optB88-vdW//rev-vdW-DF2 run on bond-breaking step RuF5* → RuF4* + F* on zinc-precovered ruthenium (0001), 15.7 Zn nm⁻², 1.02 nm² cell (remark: the same calculation in rev-vdW-DF2 missed its lab check on clean surfaces' barriers; an adsorbed state may be short-lived; it may split as it lands) finished: activation barrier from the adsorbed reactant = 0.18 eV
DFT (r2SCAN) run on interstitial H near the Si(111)/Si3N4 interface, 4.1 Å into the Si from interface 2, bonded to 2 Si at charge +1, bonded to 1 Si at charge -1 (remark: one site in one model; shallow levels aren't counted) finished: stable charge with the Fermi level at the VBM of Si = 1 e, stable charge with the Fermi level at the CBM of Si = 0.00 e
DFT (r2SCAN) run on alpha-quartz SiO2 (P3221, No. 154), Al atom occupying a Si lattice site neighboring an interstitial F atom, net spin 1 μB at charge -1 and 0 μB at charge -2 (remark: it has rearranged away from the named sites; the pair isn't bound at some charges; such barriers missed their lab check, and real ones can be far lower) finished: classical capture barrier from the configuration-coordinate curves (electron capture at charge -1) = 0.35 eV, Marcus capture barrier (electron capture at charge -1) = 0.82 eV
DD-RSH-CAM run on CaF2 (Fm-3m), Rh on Ca's site (remark: a further charge may be stable; a charge may not be stable) finished: lowest stable charge = -5 e
DFT (LDA) run on tetragonal (P42/nmc) Hf0.5Zr0.5O2 with Ga on 12.5% of the cation sites and compensating vacancies on 3.12% of the O sites, clamped to the polar phase's (001) plane at 0% biaxial strain, in its own lowest orientation, one quasi-random Hf14Zr14Ga4O62 cell (remark: the same calculation in r2SCAN+rVV10 missed its lab check; the tetragonal cell is distorted, and is tetragonal only on average) finished: energy relative to the polar Pca21 film = -29.9 meV per formula unit
r2SCAN+rVV10 run on F-terminated amorphous Al2O3 (7.2 F nm⁻²), C atom (bonded to H, 2 C and Pt, and to Al of the surface) of intact adsorbed Pt(MeCp)Me3, coverage 0.90 per nm² (remark: one small patch, and a learned potential made the glass; the surface is metastable, as it has a lower form) finished: bond length C-H = 1.09 Å, bond length C-C = 1.46 Å, bond length C-Pt = 2.41 Å, bond length C-Al (to the surface) = 2.29 Å, height above the adsorbate-free surface's top heavy atom = 0.5 Å
HSE06 ΔSCF run on Si pseudomorphically strained on Si0.75Ge0.25(001), Si atom (bonded to 3 Si at 2.36 Å and 1 Ge at 2.40 Å; 4.1 Å from the defect's centre; 7.6 Å into the Si0.75Ge0.25 from the interface) at interstitial H (charge +1; 8.2 Å into the Si0.75Ge0.25 from the interface) in a stack (remark: atoms' shifts narrowly missed their lab check; one small model of the interface; the frozen core made Si's shifts 12% too large in test molecules) finished: core-level Si 2p binding-energy shift (relative to the mean line inside the Si0.75Ge0.25 without the defect) = 0.29 eV
DFT (r2SCAN) run on gallium zinc oxide (amorphous, 1 Ga per 5 Zn), Zn atom (bonded to 4 O; 3.52 Å from the defect) at an O vacancy with one H 2.3 Å away (charge -1; as H on metal; the missing O was bonded to 2 Ga and 1 Zn; the metals nearest to the vacant site are Ga at 1.6 Å, Ga at 1.8 Å, Zn at 2.5 Å, Zn at 2.9 Å and Zn at 3.3 Å) (remark: such values missed their lab check; a learned potential made the glass; metals trap two of the electrons, and in HSE06 such forms are almost never as stable as charge +1) finished: quadrupole coupling C_Q of ⁶⁷Zn = 11.4 MHz, field-gradient asymmetry η = 0.50
DFT (PBEsol) run on Rh (Fm-3m), solute Co on the (111) surface, unreconstructed, with the B step (close-packed, with a triangular microfacet), on the vicinal (332) surface with terraces 12.3 Å wide, one Co per 8.0 Å of step, with Co in place of a step-edge Rh atom finished: height above the unrelaxed step edge = -0.20 Å, offset from the unrelaxed step edge towards the lower terrace = -0.17 Å, shortest Co-Rh distance = 2.45 Å
DFT (r2SCAN) run on amorphous In-Zn oxide (In:Zn = 5:1), Zn atom (neighbours O at 1.98, 1.98, 2.00 and 2.04 Å; nearest metal In at 3.10 Å; 2.34 Å from the defect) at interstitial H (charge +1; as a hydroxyl; nearest metals Zn at 2.3 Å, Zn at 2.3 Å, In at 2.5 Å, In at 2.6 Å and In at 2.7 Å) (remark: not checked against measurements; a learned potential made the glass; without the cell's charged background, about 0.2 eV higher per unit of positive charge; with the core hole its sign may differ) finished: initial-state Zn 1s binding-energy shift (relative to its element's mean in the defect-free film) = 0.47 eV, initial-state Zn 1s binding-energy shift (relative to the same atom without the defect) = 0.44 eV
ωB97M-V/SMD//B3LYP-D4 run on fourth transition state in the aqueous oxidation of the Ge-Si bond of Ge(OH)3-SiH3 (a cluster model of SiGe) by peracetic acid with HF, 3 further explicit waters, etchant at 1 mol/L, its parts already together, multistep oxidation; at this point: Ge-Si breaks finished: Ge-Si Wiberg bond order (bond to the leaving group) = 0.66, intrinsic atomic orbital charge on the central Ge = 1.13 e, intrinsic atomic orbital charge on the leaving Si = 0.78 e
harmonic transition-state theory on RPBE//rev-vdW-DF2 run on reaction Pt(CH3)(Cp)* → Pt(Cp)* + CH3* on Pt(111) finished: log10 of the backward rate constant in s⁻¹ (300 °C, per site at unit coverages) = -1.0
r2SCAN+rVV10 run on free-standing (101)-oriented anatase TiO2 film (I41/amd, 6 cation layers thick), 2×1 cell, bare, doped with 2 N for O and 1 O vacancy per 39 Å² cell, dopants in the middle layers (remark: not checked against measurements; the k-mesh can miss a band edge) finished: ionisation energy (face with the higher vacuum level) = 7.23 eV, ionisation energy (face with the lower vacuum level) = 7.17 eV, electron affinity (face with the higher vacuum level) = 4.94 eV, electron affinity (face with the lower vacuum level) = 4.88 eV, theoretical band gap (counting any surface states) = 2.29 eV
r2SCAN+rVV10 run on polar orthorhombic (Pca21) HfO2 with Gd on 6.25% of the cation sites and compensating vacancies on 1.56% of the O sites, (111) film at -2% biaxial strain, one quasi-random Hf30Gd2O63 cell finished: mean Bader charge of O = -1.36 e
ωB97X-D3(BJ) run on gas-phase oxidative addition Ru(cod)(CO)2 + SiH2Cl2 → Ru(SiH2Cl)(cod)Cl(CO)2, cod: 1,5-cyclooctadiene finished: reaction entropy at 298 K and 1 bar = -185.6 J/(mol K), zero-point contribution to the reaction enthalpy = 7.9 kJ/mol
HISS run on missing O atom with F added, near the boundary of amorphous La2O3 on amorphous HfO2, 0.5 Å into the amorphous HfO2 from interface 1 (remark: one site in one model; a lower structure may be missing; not checked against measurements) finished: binding energy (positive if bound) relative to a free F atom (Fermi level at the VBM of amorphous La2O3) = 2.92 eV, binding energy (positive if bound) relative to a free F atom (Fermi level at mid-gap of amorphous La2O3) = 5.60 eV
hybrid DFT (HSE06) run on cristobalite-like GeSe2 (I-42d), La on Ge's site (remark: less sure for a partly filled d or f shell; the host's gap may be too narrow; not checked against measurements) finished: transition level above valence band (+1/-1) = 0.97 eV, transition level below conduction band (+1/-1) = 1.47 eV
hybrid DFT (HSE06) run on diamond cubic Si, Al–vacancy pair, in its lowest form at each charge finished: relaxation volume (charge 0) = -16.8 Å³, slope of the formation energy with tensile biaxial strain in the (001) plane (charge 0, minimum over orientations) = 100 meV/%, slope of the formation energy with tensile biaxial strain in the (001) plane (charge 0, maximum over orientations) = 144 meV/%, slope of the formation energy with tensile strain under uniaxial stress along [110] (charge 0, minimum over orientations) = -19 meV/%, slope of the formation energy with tensile strain under uniaxial stress along [110] (charge 0, maximum over orientations) = 113 meV/%
r2SCAN ΔSCF on r2SCAN+rVV10 geometries run on bare monoclinic-phase HfO2 (001) substrate, surface O atom (bonded to 2 Hf, and to Si of the adsorbate; level with the adsorbate-free surface's top heavy atom) beside intact adsorbed SiH4, coverage 0.95 per nm² (remark: its lab check passed, but had no case like this; the surface is metastable, as it has a lower form; at best metastable, as a reacted form is lower; a bond of the surface opens) finished: core-level O 1s binding energy (from the vacuum level of the adsorbate-free surface, calibrated to one measured line) = 536.83 eV, core-level O 1s binding-energy shift (relative to the substrate's own line) = 0.78 eV, initial-state part of the O 1s shift (relative to the substrate's own line) = 0.34 eV, final-state (screening) part of the O 1s shift (relative to the substrate's own line) = 0.44 eV
LAK ΔSCF on r2SCAN geometries run on In-Ga-Zn oxide (amorphous, 1:3:2 metal atomic ratio), Zn atom (neighbours O at 1.97, 2.02 and 2.12 Å; H at 1.61 Å; nearest metal Ga at 2.86 Å; 1.61 Å from the defect) at an O vacancy holding two H (charge 0; as two H on metals; the missing O was bonded to 1 Ga and 3 Zn; nearest metals Zn at 1.7 Å, Zn at 2.0 Å, Ga at 2.3 Å, Zn at 2.9 Å and Ga at 3.2 Å) (remark: not checked against measurements; a learned potential made the glass) finished: core-level Zn 2p binding-energy shift (relative to its element's mean in the defect-free film) = 0.68 eV
G0W0@ωB97X-D3(BJ)//ωB97X-D3(BJ) run on gaseous AlH2(OH), name: dihydrido(hydroxo)aluminium (remark: not checked against measurements) finished: binding energy of occupied level 2 (counted from the highest, with levels of like energy grouped) = 12.4 eV, binding energy of occupied level 3 (counted from the highest, with levels of like energy grouped) = 12.7 eV, binding energy of occupied level 4 (counted from the highest, with levels of like energy grouped) = 14.2 eV, binding energy of occupied level 5 (counted from the highest, with levels of like energy grouped) = 17.6 eV, binding energy of occupied level 6 (counted from the highest, with levels of like energy grouped) = 30.8 eV
r2SCAN+rVV10 run on zero-bias MIM junction of FE HfO2(111) (Pca2_1) with Ru(0001) on both sides, 6 cation planes thick, hcp Ru strained to fit the film, abrupt single-domain model, polarization counted from cubic fluorite, polarized from bottom to top, with one O vacancy just above cation plane 5 from the bottom (by its place in the cubic fluorite), on a site that is fourfold in the bulk, one per 45 Å², neutral cell (remark: not checked against measurements) finished: distance from the emptied site to the nearest O (after relaxation) = 2.20 Å, distance from the emptied site to the nearest Hf (after relaxation) = 2.28 Å
hybrid DFT (HSE06) run on beta-Si3N4 (P63/m), Re on Si's site, charge +1, spin 1, about Cs symmetry, nucleus: N with 2 Si at 1.73 to 1.74 Å and 1 Re at 1.90 Å, 1.9 Å from the atom with the most spin, mean of 2 alike finished: net p spin on the atom (in its PAW sphere) = 0.069 electrons
DFT (r2SCAN) run on In-Ga-Zn oxide (amorphous, 1:1:2 metal atomic ratio), O atom (bonded to 2 In, 1 Ga and 1 Zn; 2.92 Å from the defect) at interstitial H (charge -1; as H on metal; nearest metals Zn at 1.8 Å, Zn at 1.8 Å, Zn at 2.5 Å, Zn at 2.7 Å and In at 3.0 Å) (remark: not checked against measurements; a learned potential made the glass; usually not the lowest form at this charge; without the cell's charged background, about 0.2 eV higher per unit of positive charge; with the core hole its sign may differ) finished: initial-state O 1s binding-energy shift (relative to its element's mean in the defect-free film) = 0.12 eV, initial-state O 1s binding-energy shift (relative to the same atom without the defect) = 0.01 eV